Calculated properties

[HSE06+D3(BJ)//r2SCAN+rVV10] a single Pt adatom on monolayer 1T-SnS2 (remark: the same calculation in r2SCAN+rVV10 missed its lab check on metal adatoms): adsorption energy relative to the free atom (negative = bound) = -4.721 eV
[r2SCAN+rVV10] isolated nickel adatom on the (110) surface of tantalum subjected to 1.5% tensile biaxial strain (remark: this method missed its lab check on metal adatoms): adsorption energy relative to the free atom (negative = bound) = -4.954 eV
[PBEsol] Au_1 on Hf(0001) (remark: the same calculation in r2SCAN+rVV10 missed its lab check on metal adatoms): adsorption energy relative to the free atom (negative = bound) = -4.836 eV
[PBEsol] single Cu adatom on Al(111) with Co in a quarter of its top layer (remark: the same calculation in r2SCAN+rVV10 missed its lab check on metal adatoms; the adatom is partly embedded, or the surface buckles under it; the clean slab's structure differs between functionals; the added element's arrangement is assumed): adsorption energy relative to the free atom (negative = bound) = -4.924 eV
[r2SCAN+rVV10] S_1 on Rh(100) (remark: not checked against measurements; the program warned about an electronic state): adsorption energy relative to the free atom (negative = bound) = -6.383 eV
[r2SCAN+rVV10] Re_1 on Au(111) (remark: this method missed its lab check on metal adatoms): adsorption energy relative to the free atom (negative = bound) = -3.056 eV
[r2SCAN+rVV10] Zn_1 on Cu(110) (remark: this method missed its lab check on metal adatoms): adsorption energy relative to the free atom (negative = bound) = -1.939 eV
[r2SCAN+rVV10] Pd on 1L 1T-PtSe2 (one adsorbed atom) (remark: this method missed its lab check on metal adatoms): adsorption energy relative to the free atom (negative = bound) = -2.713 eV
[RPBE] a single Co adatom on Mo(110) with Pd in a quarter of its top layer (remark: the same calculation in r2SCAN+rVV10 missed its lab check on metal adatoms; functionals disagree on its spin; the added element's arrangement is assumed): adsorption energy relative to the free atom (negative = bound) = -3.856 eV
[RPBE] isolated Ni(ads) on biaxially strained Co(0001) (ε = −1.5%, compressive) (remark: the same calculation in r2SCAN+rVV10 missed its lab check on metal adatoms): adsorption energy relative to the free atom (negative = bound) = -3.255 eV
[RPBE] Ir_1 on Nb(110) (remark: the same calculation in r2SCAN+rVV10 missed its lab check on metal adatoms): adsorption energy relative to the free atom (negative = bound) = -7.002 eV
[r2SCAN+rVV10] a single Os adatom on Ti(0001) (remark: this method missed its lab check on metal adatoms): adsorption energy relative to the free atom (negative = bound) = -7.755 eV
[r2SCAN+rVV10] Zn_1 on Ag(100) (remark: this method missed its lab check on metal adatoms): adsorption energy relative to the free atom (negative = bound) = -1.362 eV
[rev-vdW-DF2] Zr_1 on clean GaN(10-10) (remark: the same calculation in r2SCAN+rVV10 missed its lab check on metal adatoms; the adatom is metastable, as it's lower once it enters or rearranges the surface): adsorption energy relative to the free atom (negative = bound) = -6.035 eV
[PBEsol] Ge on 1L 1T-PtS2 (one adsorbed atom) (remark: not checked against measurements): adsorption energy relative to the free atom (negative = bound) = -2.218 eV
[r2SCAN+rVV10] Ge_1 on Zr(0001) (remark: not checked against measurements; the slab's magnetism may be an artefact): adsorption energy relative to the free atom (negative = bound) = -4.859 eV
[RPBE] a single Ni adatom on Fe(100) (remark: the same calculation in r2SCAN+rVV10 missed its lab check on metal adatoms): adsorption energy relative to the free atom (negative = bound) = -4.024 eV
[rev-vdW-DF2] a single Pt adatom on bare NiAl(110) (remark: the same calculation in r2SCAN+rVV10 missed its lab check on metal adatoms): adsorption energy relative to the free atom (negative = bound) = -5.585 eV
[r2SCAN+rVV10] a single Au adatom on W(110) under 3% of biaxial tension (remark: this method missed its lab check on metal adatoms): adsorption energy relative to the free atom (negative = bound) = -4.307 eV
[r2SCAN+rVV10] isolated Mn(ads) on biaxially strained Ir(111) (ε = −1.5%, compressive) (remark: this method missed its lab check on metal adatoms): adsorption energy relative to the free atom (negative = bound) = -3.898 eV
[RPBE] Sb_1 on Pt(100) (remark: not checked against measurements): adsorption energy relative to the free atom (negative = bound) = -5.010 eV
[PBEsol] one Ta atom adsorbed on the bare (0001) surface of α-Al2O3 (remark: the same calculation in r2SCAN+rVV10 missed its lab check on metal adatoms): adsorption energy relative to the free atom (negative = bound) = -4.061 eV
[r2SCAN+rVV10] individual vanadium atom on otherwise adsorbate-free W2N(001) with a tetragonal β-Mo2N-type lattice (remark: this method missed its lab check on metal adatoms; the adatom is metastable, as it's lower once it enters or rearranges the surface; functionals disagree on its spin; the slab's magnetism may be an artefact; the surface is metastable, as it has a lower form): adsorption energy relative to the free atom (negative = bound) = -3.838 eV
[rev-vdW-DF2] a single Au adatom on TiN(111), with a full layer of F in the places of the next N (remark: the same calculation in r2SCAN+rVV10 missed its lab check on metal adatoms; the adatom is metastable, as it's lower once it enters or rearranges the surface; an idealized termination): adsorption energy relative to the free atom (negative = bound) = -0.258 eV